DFT results

low-density amorphous InGaZnO₄ (5.53 g/cm³), O atom (of a hydroxyl; neighbours Ga at 1.91 Å (which has 5 O), In at 2.18 Å (5 O); H at 0.973 Å; 0.97 Å from the defect) at interstitial H (charge -1; as a hydroxyl; nearest metals Ga at 2.4 Å, In at 2.8 Å, In at 2.8 Å, Ga at 2.9 Å and Zn at 2.9 Å) / HSE06 on r2SCAN geometries (remark: such values missed their lab check; a learned potential made the glass; it may ionize in a larger cell; metals trap two of the electrons, and in HSE06 such forms are almost never as stable as charge +1; includes a lasting rearrangement of the glass) / quadrupole coupling C_Q of ¹⁷O: -6.46 MHz / field-gradient asymmetry η: 0.56